Computed values

HfSSe [P21/m]
functional: r2SCAN+D3(BJ)
mean spacing of the layers: 6.075 Å

RhSbS3 [P21/m]
functional: r2SCAN+D3(BJ)
mean spacing of the layers: 8.929 Å

BiInTe3 [P21/m]
functional: HSE06+D3
mean spacing of the layers: 7.729 Å

CrSeI [P21/m]
functional: r2SCAN+rVV10
mean spacing of the layers: 6.489 Å

Sr2SnI6 [C2/m]
functional: HSE06+D3
mean spacing of the layers: 7.166 Å

SbSe2 [C2/m]
functional: HSE06+D3
mean spacing of the layers: 5.035 Å

HfV2SnS8 [Pm]
functional: r2SCAN+D3(BJ)
mean spacing of the layers: 5.752 Å

MnGeSe4 [P2/m]
functional: r2SCAN+rVV10
mean spacing of the layers: 5.999 Å

HfPt4S2Se8 [Cm]
functional: r2SCAN+D3(BJ)
mean spacing of the layers: 5.812 Å

HfPtS4 [C2/m]
functional: r2SCAN+D3(BJ)
mean spacing of the layers: 5.847 Å

Hf2PtS3Se3 [Cm]
functional: HSE06+D3
mean spacing of the layers: 6.086 Å

ZrTiS2Se2 [P2/m]
functional: r2SCAN+D3(BJ)
mean spacing of the layers: 5.954 Å

ZrMoTe4 [Cm]
functional: r2SCAN+rVV10
mean spacing of the layers: 6.902 Å

Ti2MnTe6 [C2/m]
functional: r2SCAN+rVV10
mean spacing of the layers: 6.446 Å

BiTe2 [C2/m]
functional: r2SCAN+D3(BJ)
mean spacing of the layers: 5.193 Å

Sn2O3 (tin sesquioxide) [C2/m]
functional: r2SCAN+D3(BJ)
mean spacing of the layers: 6.622 Å

Mo2VSe5Te [Cm]
functional: r2SCAN+D3(BJ)
mean spacing of the layers: 6.559 Å

HfSnS2Te2 [P2/m]
functional: r2SCAN+D3(BJ)
mean spacing of the layers: 6.536 Å

ZrPtSSe3 [Cm]
functional: HSE06+D3
mean spacing of the layers: 6.253 Å

ZrTi2Se6 [C2/m]
functional: r2SCAN+D3(BJ)
mean spacing of the layers: 6.266 Å

Mo2S2SeTe [Pm]
functional: r2SCAN+D3(BJ)
mean spacing of the layers: 6.585 Å

HfZr2TiTe8 [P2/m]
functional: r2SCAN+D3(BJ)
mean spacing of the layers: 6.709 Å

PtVMoSe6 [Cm]
functional: r2SCAN+rVV10
mean spacing of the layers: 5.783 Å

HfPt3S8 [C2/m]
functional: HSE06+D3
mean spacing of the layers: 5.752 Å